Calculated properties

Measurements on MgGa2O4 (spinel, Fd-3m) find a refractive index of 2 (single crystal, at 300 nm, ellipsometry). When inverse spinel MgGa2O4 (Imma) is calculated with HSE06+BSE, the index of refraction n at a wavelength of 589 nm accounting for electron-hole attraction is 1.936. When ordered Rb0.5Li0.5Br (Immm) is calculated with HSE06+BSE, the index of refraction n at a wavelength of 589 nm accounting for electron-hole attraction is 1.816. We ran HSE06+BSE on BaY2O4 (barium yttrium oxide) (Fd-3m) and found that its index of refraction n at a wavelength of 589 nm accounting for electron-hole attraction is 2.030. We ran HSE06+BSE on CuPN2 (I-42d) and found that its index of refraction n at a wavelength of 589 nm accounting for electron-hole attraction is 2.411. Experiment gives BaBr2 (Pnma) a refractive index of 1.75 (at 589 nm, 298 K). When hexagonal BaBr2 is calculated with HSE06+BSE, the index of refraction n at a wavelength of 589 nm accounting for electron-hole attraction is 2.109. In experiments on unstrained KAlO2 (cubic, Fd-3m), the refractive index is 1.603 (single crystal, at 589 nm). We ran HSE06+BSE on KAlO2 (potassium aluminum oxide) (Pna21) (on the lattice of AgAlO2) and found that its index of refraction n at a wavelength of 589 nm accounting for electron-hole attraction is 1.696. When SrSnO3 (strontium tin oxide) (Cmcm) (-1.6% uniaxial strain along [100]) is calculated with HSE06+BSE, the index of refraction n at a wavelength of 589 nm accounting for electron-hole attraction is 2.035. Measurements on GaN (P63mc) find a refractive index of 2.4 (wurtzite, at 555 nm, 300 K). We ran G0W0+BSE on wurtzite GaN (P63mc) and found that its index of refraction n at a wavelength of 589 nm accounting for electron-hole attraction is 2.401. When GaAl3N4 (R-3m) (-3% biaxial strain in the (0001) plane) is calculated with HSE06+BSE, the index of refraction n at a wavelength of 589 nm accounting for electron-hole attraction is 2.313. We ran HSE06+BSE on ZrGeO4 (I41/amd) (-0.5% biaxial strain in the (001) plane) and found that its index of refraction n at a wavelength of 589 nm accounting for electron-hole attraction is 2.102. We ran HSE06+BSE on Be2ZnCdSe4 (beryllium zinc cadmium selenide) (I-4) and found that its index of refraction n at a wavelength of 589 nm accounting for electron-hole attraction is 2.796. We ran HSE06+BSE on ordered CaS0.75Se0.25 (Pm-3m) and found that its index of refraction n at a wavelength of 589 nm accounting for electron-hole attraction is 2.425. We ran G0W0+BSE on AlB2N3 (P3m1) (+2% biaxial strain in the (11-20) plane, other dimensions held) and found that its index of refraction n at a wavelength of 589 nm accounting for electron-hole attraction is 2.216. We ran HSE06+BSE on Ra2ZrSnO6 (Fm-3m) (+2% biaxial strain in the (001) plane) and found that its index of refraction n at a wavelength of 589 nm accounting for electron-hole attraction is 2.208. We ran HSE06+BSE on RbK2NaBr4 (rubidium potassium sodium bromide) (P2/m) (+3% biaxial strain in the (001) plane, other dimensions held) and found that its index of refraction n at a wavelength of 589 nm accounting for electron-hole attraction is 1.816. When Sr5MgS6 (strontium magnesium sulfide) (C2/m) (-2.4% uniaxial strain along [010]) is calculated with HSE06+BSE, the index of refraction n at a wavelength of 589 nm accounting for electron-hole attraction is 2.379. We ran HSE06+BSE on SrAlInSnO6 (R3) and found that its index of refraction n at a wavelength of 589 nm accounting for electron-hole attraction is 1.948. When Hf2SnGeO8 (I-4m2) is calculated with G0W0+BSE, the index of refraction n at a wavelength of 589 nm accounting for electron-hole attraction is 2.010. When CsMgH3 (R-3m) is calculated with HSE06+BSE, the index of refraction n at a wavelength of 589 nm accounting for electron-hole attraction is 2.112. We ran HSE06+BSE on ScGa2N3 (scandium gallium nitride) (Imm2) and found that its index of refraction n at a wavelength of 589 nm accounting for electron-hole attraction is 2.517. Experiment gives unstrained BeTe (F-43m) a refractive index of 2.65 (at 589 nm). We ran HSE06+BSE on wurtzite BeTe (P63mc) (+2.4% biaxial strain in the (0001) plane) and found that its index of refraction n at a wavelength of 589 nm accounting for electron-hole attraction is 2.954. When MgSnO3 (C2/m) is calculated with G0W0+BSE, the index of refraction n at a wavelength of 589 nm accounting for electron-hole attraction is 1.907. When Y2S3 (P21/m) is measured, the refractive index is 2.61 (at 589 nm). We ran HSE06+BSE on Y2S3 (C2/m) and found that its index of refraction n at a wavelength of 589 nm accounting for electron-hole attraction is 2.687. We ran HSE06+BSE on rhombohedral LaGaO3 (R-3c) (+1.2% uniaxial strain along [1-100]) and found that its index of refraction n at a wavelength of 589 nm accounting for electron-hole attraction is 2.186.